Simulation summary

- Y2ThPd [Pnma]: r²SCAN V/N 28.6 Å³/atom
- Cl4PdTl2 [P4/mmm, #123], neutral vacant chlorine site (VCl), Cl-rich conditions: r2SCAN+rVV10 formation energy 2.54 eV
- GaGdZn [P-6m2, #187], face: (0 0 1): r2SCAN, with faces that a learned potential relaxed and DFT didn't formation energy of a 5 nm nanoparticle from MLIP-relaxed slabs (no DFT relaxation) -0.387 eV atom⁻¹
- CaMg2As2 [P-3m1]: the study of doping limits (r2SCAN+rVV10, against HSE06's band edges) p-type pinning energy relative to the VBM -0.49 eV, depth of the n-type pinning level below the bottom of the conduction band -0.19 eV
- H|Ge1Si1|Cl at −1% strain with 15×10¹² holes per cm²: VASP (PBE, rigid bands) electric-field-induced band gap shift 23 meV
- BaNiGa3 [I4mm], (103) surface, no spin: r²SCAN E_surf 0.77 J m⁻²
- NiAs-type NiSb, (10-10) face, spin polarization neglected: GGA-PBE E_surf 0.77 J m⁻²
- Cu3Rh8Sn6 [R-3, #148]: GGA-PBEsol magnetization M 0.00 Bohr magnetons per atom
- GaInS3 [P-1, #2]: r²SCAN V/N 23.9 Å³/atom
- Cl4Cs3Tl [Im-3m, #229]: a fit to the RPA's screening (on r2SCAN's bands) inverse screening length μ 1.24 Å⁻¹
- GaAs containing 10^18.4 Zn atoms/cm³, grown at 400 °C and anion richness 0.6 (0 = anion-poor, 1 = anion-rich): VASP (PBEsol) log₁₀(p/cm⁻³) 18.40, acceptor level above the valence band maximum 0.0212 eV, log₁₀ solid solubility (cm⁻³) 20.26, supersaturation expressed as a chemical potential difference -0.551 eV
- CaRu2GeN [Cmcm], (112) surface: RPBE RPBE activation energy for N2* dissociation 2.24 eV, dissociative adsorption barrier of gas-phase N2 (RPBE) 1.86 eV, dissociative chemisorption energy of N2 with fragments on neighbouring sites at the RPBE level 0.83 eV, E_TS for N2 dissociation in RPBE 1.86 eV, RPBE E_ads(N2, molecular) -0.38 eV
- Be4GaSbTe4 [Imm2, #44]: HSE calculated minimum vertical gap between the valence and conduction bands 1.95 eV
- AlNd3O12Ti3 [P1, #1]: r²SCAN E_form -3.51 eV atom⁻¹
- SiO2 with the CAN topology at 440 K and 8 bar, feed: 10% SF6 in N2, blowdown to 0.02 bar: VASP (rev-vdW-DF2) working capacity 0.698 mmol/g
- Al2La [I41/amd, #141]: r²SCAN density ρ 4.16 g/cc, ΔE vs. competing phases 38 meV/atom, atomisation energy per atom 4.21 eV atom⁻¹, density of states at the Fermi level 0.70 per eV per atom; vs experiment: Al2La (Fd-3m): density 4.74 g/cm³ (X-ray density)
- beta-O4SrU: HSE calculated minimum vertical gap between the valence and conduction bands 4.03 eV
- OZn [F-43m, #216]: r²SCAN density ρ 5.70 g/cc, ΔE vs. competing phases 9 meV/atom, atomisation energy per atom 3.76 eV atom⁻¹; vs experiment: OZn (P63mc): cohesive energy 173.8 kcal/mol, or 3.768 eV per atom (atomization energy per formula unit); OZn (phase not stated): density 5606 kg/m³ (hexagonal)
- D022 Pd3Tl: r²SCAN density ρ 13.16 g/cc, ΔE vs. competing phases 6 meV/atom, atomisation energy per atom 3.84 eV atom⁻¹, density of states at the Fermi level 0.33 per eV per atom
- YBi2O4Cl [P4/mmm], (001) surface: r2SCAN+rVV10 ionisation energy I at the semilocal level 6.92 eV, χ (semilocal DFT) 5.12 eV
- ScTi10As12 [P3m1]: r²SCAN E_form -1.03 eV atom⁻¹
- BaCO3 [Pmmn, #59]: DD-r2SCANH with spin-orbit coupling energy by which the lowest direct gap exceeds the band gap with the DD-r2SCANH functional 0.08 eV
- HfNiPb [F-43m, #216]: r2SCAN+rVV10 density ρ 12.77 g/cc, ΔE vs. competing phases -46 meV/atom, atomisation energy per atom 5.31 eV atom⁻¹
- TlZn25PS25 [R3]: r²SCAN V/N 19.9 Å³/atom